Within DFT (LDA), a freestanding sheet of Bi2SeTe2 (remark: doubtful) is found to have an IP of 5.9 eV.
tetragonal MgGeO2 in P4mm, no. 99 (external pressure of 3 GPa) was studied in rev-vdW-DF2, where its unit-cell edge length a equals 3.793 Å, its cell length c equals 10.90 Å, its density equals 4.095 g/cm^3, its average nearest-neighbor distance ⟨d_NN⟩ equals 2.019 Å, its shortest O–neighbor distance in the first coordination shell equals 1.927 Å and its longest O bond length in the first coordination shell equals 2.149 Å.
rhombohedral ordered Hg0.5Zn0.5S in R3m, no. 160 was studied in DFT (PBE) (remark: without LO-TO splitting), where its highest-frequency Γ mode without LO–TO splitting equals 306 1/cm.
Within DFT (PBE), Fe2Ta in P63/mmc is found to have a net spin moment of 0.7 Bohr magnetons per atom.
tetragonal InMg2PO2 in I4/mmm, no. 139 was studied in revTPSS, where its electronic DOS in a window of about ±0.2 eV centered on the Fermi energy equals 0.112 states/eV per atom.
Within revPBE, a freestanding sheet of ZrVTiS6 is found to have an electronic DOS in a window of about ±0.2 eV centered on the Fermi energy of 0.458 states/eV per atom, a spin polarization near the Fermi level of 70.59 % and a max. atomic spin moment m_s of 0.860 μ_B.
monoclinic GeSiN2O in Cm, no. 8 (+1.5% (001) biaxial strain) was studied in DFT (PBE), where its volume equals 14 Å³ per atom.
Within PBE+D3(BJ), trigonal ZnHgPI in P3m1, no. 156 is found to have a softest optical mode frequency at q = 0 (negative if unstable) of 21.92 1/cm.
A sheet of Al2BN3 (+2% biaxial strain in its plane) was studied in DFT (PBEsol), where its E(ε) − E(0) equals 21.67 meV per atom and its mean in-plane stress (σ_xx + σ_yy)/2 (negative in compression) equals 4.556 N/m.
cubic SnS2 in Fd-3m, no. 227 was studied in PET-OMat-S (machine-learned potential), where its softest optical mode frequency at q = 0 (negative if unstable) equals 65.72 1/cm.
Within PET-OMAD-S (machine-learned potential), hexagonal ZnNa6S4 in P63mc, no. 186 is found to have a volume of 21 Å³ per atom.
hexagonal NbC in P63/mmc, no. 194 (at the lattice parameters of NbN) was studied in PET-OMAD-S (machine-learned potential), where its VRH shear modulus G equals 169.7 GPa, its Hill-averaged Young's modulus equals 438.4 GPa, its elastic tensor component C11 equals 631.8 GPa, its elastic tensor component C12 equals 254.8 GPa, its elastic tensor component C13 equals 186.2 GPa and its elastic tensor component C33 equals 644.9 GPa. In experiments on unstrained NbC (Fm-3m), the shear modulus is 182 GPa and the Young's modulus is 580 GPa.
orthorhombic Ta3Si5Ge8 in Pmm2, no. 25 was studied in DFT (PBE), where its volume equals 23 Å³ per atom.
rhombohedral SnCrTe3 in R-3, no. 148 was studied in rev-vdW-DF2, where its volume equals 29 Å³ per atom.
Within DFT (PBE), ilmenite-type ZnGeO3 in R-3, no. 148 (-1% strain applied along the [1-100] axis) is found to have a volume of 10 Å³ per atom.
Within DFT (r2SCAN), monoclinic ordered PbS0.5Se0.5 in C2/m, no. 12 (+3% (001) biaxial strain) is found to have a longest S bond length in the first coordination shell of 3.068 Å and a strain component in the direction normal to (001) of -2.121 %.
CuPt-ordered In0.5Ga0.5As was studied in DFT (PBE) (remark: without LO-TO splitting), where its highest-frequency Γ mode without LO–TO splitting equals 234 1/cm.
Within DFT (PBEsol), t-HfO2 ((001) plane strained biaxially by -3%, remaining dimensions unchanged) (remark: doubtful) is found to have a static dielectric constant ε_0 of 29. When HfO2 (phase not stated) is measured, the static permittivity is 25 (gate dielectric).
trigonal MoVSeTe3 in P3m1, no. 156 (at the lattice parameters of WMoSeTe3) was studied in DFT (LDA), where its calculated electronic band gap equals 0.0 eV.
Within DFT (PBE), tetragonal RuHfSr2O6 in P4/mmm, no. 123 is found to have a unit-cell edge length a of 5.722 Å, a cell length c of 4.057 Å, a density of 6.886 g/cm^3 and an average nearest-neighbor distance ⟨d_NN⟩ of 2.176 Å.
HfVO4 in Cmmm was studied in DFT (PBE), where its electronic DOS in a window of about ±0.2 eV centered on the Fermi energy equals 0.515 states/eV per atom, its spin polarization near the Fermi level equals 100 % and its max. atomic spin moment m_s equals 0.910 μ_B.
monoclinic ordered Hf1.5Zr1.5O in C2, no. 5 was studied in SevenNet-l3i5 (machine-learned potential), where its softest optical mode frequency at q = 0 (negative if unstable) equals 64.23 1/cm.
Within LAK, rock salt SrSe is found to have a calculated E_g (direct) of 3.430 eV. Experimentally, SrSe (Fm-3m) has a smallest direct gap of 4.47 eV (NaCl structure, 2 K, at X).
wurtzite ZnS was studied in HSE06@PBE, where its calculated E_g (direct) equals 3.215 eV. As measured, ZnS (P63mc) has a band gap of 3.91 eV (2H, 2 K, gap at Gamma).